Simulation summary

Within RPBE on rescaled r2SCAN geometries, cubic intermetallic Al₂Sc in Fd3̄m, #227 (remark: not checked against measurements) is found to have a ballistic conductance per cross-sectional area of the bulk crystal for [110] transport at room temperature of 0.533 ×10¹⁵ S/m².